First-principles data

| compound | symmetry | functional | result | measured |
|---|---|---|---|---|
| CaGdAlO₄ | I4mm, #107 | r2SCAN meta-GGA | hole mass (in the ab plane) 0.87 m_e | - |
| CuI | P4/nmm | r²SCAN+rVV10 | hole mass (in the ab plane) 0.64 m_e; hole mass (along c) 1.2 m_e | CuI (F-43m): hole mass = 1.4 m_e (from emission band temperature shift, exciton-electron collision emission); CuI (γ, F-43m): hole mass = 1.4 m_e |
| Be3Al2Si6O18 | P6/mcc | r2SCAN meta-GGA | hole mass (in the ab plane) 7.2 m_e; hole mass (along c) 1.1 m_e | - |
| NaGeSe2 | P2/m | r²SCAN+rVV10 | hole mass (along b) 0.27 m_e; hole mass (along a) 3.1 m_e | - |
| K₂TeF₆ | P4₂/mnm, #136 | r2SCAN meta-GGA | hole mass (in the ab plane) 10 m_e; hole mass (along c) 24 m_e | - |
| Na3Gd(CO3)3 | Ama2 | r2SCAN meta-GGA | hole mass (along a) 1.7 m_e; hole mass (along c) 5.1 m_e; hole mass (along b) 7.1 m_e | - |
| C₃H₇MnNO₇ | P2₁2₁2₁, #19 | r²SCAN+U+rVV10 | hole mass (along a) 35 m_e | - |
| Ba₂InO₃Br | P4/nmm, #129 | r2SCAN meta-GGA | hole mass (in the ab plane) 0.63 m_e | - |
| RbKFe₂Br₈ | P1̄, #2 | r²SCAN+U+rVV10 | hole mass (at 8° from [110]) 3.2 m_e; hole mass (at 7° from [1−10]) 4.7 m_e; hole mass (at 10° from c) 7.9 m_e | - |
| BaSrCaBr₆ | P3̄1c, #163 | r²SCAN+rVV10 | hole mass (in the ab plane) 10 m_e; hole mass (along c) 1.1 m_e | - |
| YMgCuP₂ | P3m1, #156 | r2SCAN meta-GGA | hole mass (in the ab plane) 0.25 m_e; hole mass (along c) 0.85 m_e | - |
| KBa₂NpO₅ | Immm, #71 | r2SCAN meta-GGA | hole mass (along b) 15 m_e | - |